DFT results

A free-standing 2D crystal of Sn2NbS6 (C2/m) (layer count 2) was studied in HISS, where its density of states within about 0.2 eV of the Fermi level equals 0.168 states/eV per atom. A free-standing 2D crystal of SnTiSe4 (C2/m) (layer count 2) was studied in DFT-LDA, where its density of states within about 0.2 eV of the Fermi level equals 0.265 states/eV per atom. RhMnTiHf (P4mm) was studied in HSE06 hybrid DFT, where its density of states within about 0.2 eV of the Fermi level equals 0.143 states/eV per atom. The (100) surface of Zr2TiN (Immm) (4.9 Å film) was studied in DFT-LDA, where its density of states within about 0.2 eV of the Fermi level equals 0.958 states/eV per atom. Within HSE06 hybrid DFT, FeYB (P4/nmm) is found to have a density of states within about 0.2 eV of the Fermi level of 0.472 states/eV per atom, a spin polarisation near the Fermi level of -8.59 % and a largest spin moment on one atom of 1.905 μB. Within r2SCAN meta-GGA, Sc2TiAs3 (I4/mmm) is found to have a density of states within about 0.2 eV of the Fermi level of 0.418 states/eV per atom. Within r2SCAN meta-GGA, a (110) surface slab of Ni2ZrMg (t ≈ 9 Å, outermost Mg atoms replaced with In) is found to have a density of states within about 0.2 eV of the Fermi level of 0.619 states/eV per atom. A (100) film of Sc4GeS3 (about 8 Å thick) was studied in DFT-LDA (remark: doubtful), where its density of states within about 0.2 eV of the Fermi level equals 0.331 states/eV per atom. Within DFT-LDA, a (001) slab of CoV11 (Immm) (film 6.1 angstroms in thickness) is found to have a density of states within about 0.2 eV of the Fermi level of 1.740 states/eV per atom. NiCo4 (Immm) was studied in rVV10, where its density of states within about 0.2 eV of the Fermi level equals 1.103 states/eV per atom, its spin polarisation near the Fermi level equals -72.41 % and its largest spin moment on one atom equals 1.627 μB. A (010) slab of Zr6C5O (C2/m) (film 4.9 angstroms in thickness) was studied in HSE06 hybrid DFT, where its density of states within about 0.2 eV of the Fermi level equals 0.348 states/eV per atom. Within DFT (PBEsol), the (100) surface of SrCuZnGe2 (P4/nmm) (8.6 Å film) (remark: doubtful) is found to have a density of states within about 0.2 eV of the Fermi level of 0.479 states/eV per atom. Within r2SCAN meta-GGA, a (100) slab of In8Zn (I4/mmm) (film 9.9 angstroms in thickness) (remark: doubtful) is found to have a density of states within about 0.2 eV of the Fermi level of 0.454 states/eV per atom. A free-standing 2D crystal of ScIBr (P21/m) (layer count 2) was studied in r2SCAN+D3(BJ) (remark: doubtful: the cells may differ in a second way, such as a distortion that only some of them made, so their differences needn't come from the stated change), where its density of states within about 0.2 eV of the Fermi level equals 0.723 states/eV per atom. A (100) surface slab of CoIr4Ru4 (film thickness ~8 Å, plane indexed on the ordered lattice) was studied in MS-B86bl, where its density of states within about 0.2 eV of the Fermi level equals 1.223 states/eV per atom, its spin polarisation near the Fermi level equals -4.34 % and its largest spin moment on one atom equals 1.515 μB. Within DFT (PBEsol), a (10-11) slab of Al4Cu (R-3m) (film 9.7 angstroms in thickness) is found to have a density of states within about 0.2 eV of the Fermi level of 0.370 states/eV per atom.